First-principles data

Sc7HfIr16Al8 (space group Fm-3m) was studied in first-order quasi-harmonic phonons in HSE06 (with r2SCAN's k-mesh correction), where its quasi-harmonic atomic volume at 300 K (HSE06) equals 14.99 A^3/atom and its proportion of the positive thermal expansion contribution cancelled by negative-Grüneisen phonons at 300 K in HSE06 equals 0.00 %. Within r2SCAN+rVV10, BaBe2As2 (space group I4/mmm) is found to have a compression modulus of 66 GPa. The (102) face of VSi2 (vanadium disilicide) (space group F222) was studied in r2SCAN meta-GGA, where its surface energy equals 2.12 J/m². Within r2SCAN meta-GGA, the (010) surface of NaAl4Mo3Re4O27 (space group Pmc21) is found to have a surface energy of 0.99 J/m². LiSi5C5 (space group P3m1) was studied in r2SCAN meta-GGA, where its theoretical density equals 2.88 g/cc and its cohesive energy equals 5.96 eV atom⁻¹. Within HSE06+D3, SnS (space group Pnma) is found to have a HSE06 maximum zone-center phonon frequency without the non-analytical term correction of 290 cm^-1, a HSE06 intensity of the strongest IR band as a share of the total IR intensity of 37 %, a maximum IR mode intensity calculated with HSE06 of 681 km/mol per formula unit and a ΣI_IR/V (all modes, HSE06) of 39.81 km/mol per Å³. Within PBEsol, with HSE06's band energies, LiNbTcBi (space group F-43m) (carriers: holes) is found to have a mobility of holes along the most favourable axis, computed using full matrix elements of 250 cm2/V·s, a hole mobility weighted by the density-of-states effective mass to the power 3/2 of 310 cm2/V·s, a momentum scattering time of holes of 67 fs, a p-type Seebeck coefficient magnitude predicted by that model for 10¹⁸ carriers/cm³ of 480 μV/K, a ρ_acoustic/ρ_total for holes, to the nearest 5% of 25 % and a hole density-of-states effective mass (HSE06 bands) of 1.15 m_e. Within HSE06 hybrid DFT, Al2CO (space group Pna21) is found to have a computed Eg^dir of 4.42 eV.